Computed values

Compound	Symmetry	Case	Method	Density of states within about 0.2 eV of the Fermi level [states/eV per atom]
NiTiHf2Si4	Pm	-	LDA	0.522
Ti2ZrHfN4	Cmmm	+4.5% (001) biaxial strain	PBEsol	0.462